Calculations on an O atom (neighbours Ga at 1.80 Å (which has 4 O), Zn at 1.99 Å (4 O), Zn at 2.04 Å (5 O)) in amorphous InGaZnO4 (defect-free, quenched sample 1, rearranged to a lower form, 1 eV broadening, energy scale calibrated to ZnO's measured peak) with r2SCAN with a full core hole (remark: not checked against measurements; a learned potential made the glass) yield a peak photoabsorption cross section in the single-peaked O K-edge spectrum of 1.00 Mb.